Computed values

Ba2SeH2 [P-3m1], at 2 GPa
functional: PBEsol
low-frequency dielectric constant: 10.0

vacancy-ordered double perovskite rubidium hexachlorostannate, ε_[001] = -2%, uniaxial
functional: r2SCAN
low-frequency dielectric constant: 6.3

Al1 K2 Te4 Tl1 [I-42m, tetragonal]
functional: PBEsol
remark: doubtful
low-frequency dielectric constant: 13.6

Ga2 S1 Se1 Te2 Zn1 [P1, triclinic], +0.8% equibiaxial strain in (100)
functional: r2SCAN
low-frequency dielectric constant: 10.8

cubic perovskite CsYbCl3 [Pm-3m, cubic], ε_[110] = +2.4%, uniaxial
functional: PBEsol
low-frequency dielectric constant: 9.8

zinc-blende silicon carbide, applied [110]–[001] shear of +0.75%
functional: r2SCAN+D4
low-frequency dielectric constant: 9.8
observed: unstrained SiC (3C, F-43m): static permittivity = 10

Au1 Ba1 Na1 Se2 [P2/c, monoclinic]
functional: r2SCAN
low-frequency dielectric constant: 10.4

Ag1 Ba2 I6 Tl1 [R3, rhombohedral]
functional: PBEsol
low-frequency dielectric constant: 9.8